We ran hybrid DFT (HSE06) on interstitial H near the interface of amorphous Hf0.5Zr0.5O2 on amorphous SiO2 (4.5 Å into the amorphous Hf0.5Zr0.5O2 from interface 1, bonded to 1 O at charge +2, bonded to 1 Hf + 1 Zr at charge -2, Fermi level at the VBM of amorphous Hf0.5Zr0.5O2, against H2 molecules) (remark: one site in one model; the H stays a proton, with its electrons on the stack's own atoms; not checked against measurements) and found that its formation energy (charge 0) is 1.66 eV. We ran PBEsol on r2SCAN+rVV10 geometries on an unsupported 8-cation-layer ZrO2 (011) slab cleaved from the antipolar Pbca phase (H2O adsorbed on both surfaces at 3 per 74 Å² each, indexed to lattice parameters 10.1, 5.3 and 5.1 Å) (remark: not checked against measurements; sensitive to the arrangement of H) and found that its magnitude of the difference between its faces' vacuum levels is 0.03 eV. We ran hybrid DFT (HSE06) on Fe incorporated on the Ti sublattice in rutile O2Ti (P42/mnm, #136) (charge 0, spin 2, about D2h symmetry, nucleus: Ti with 6 O at 1.93 to 1.99 Å, 2.9 Å from the atom with the most spin, mean of 2 alike) and found that its net spin on the atom (in its Voronoi cell) is 0.011 electrons, its net s spin on the atom (in its PAW sphere) is 0.002 electrons, its net p spin on the atom (in its PAW sphere) is 0.001 electrons and its net d spin on the atom (in its PAW sphere) is 0.009 electrons. We ran r2SCAN+rVV10 on a vacuum-separated HfO2 (101) slab containing 8 cation planes and constructed from the non-centrosymmetric orthorhombic structure (space group Pca2_1) (polar c axis, coverage of 1 NH3 per 36 Å² on each face) (remark: not checked against measurements; it may have no barrier to the lower form; only metastable) and found that its mean bond length of NH2 bound to 1 cation (at the polarization's negative face) is 2.03 Å, its mean Bader charge of NH2 bound to 1 cation (at the polarization's negative face) is -0.57 e, its mean bond length of O bound to 3 cations (at the polarization's negative face) is 2.09 Å, its mean Bader charge of O bound to 3 cations (at the polarization's negative face) is -1.30 e, its mean bond length of OH bound to 1 cation (at the polarization's negative face) is 1.95 Å and its mean Bader charge of OH bound to 1 cation (at the polarization's negative face) is -0.64 e.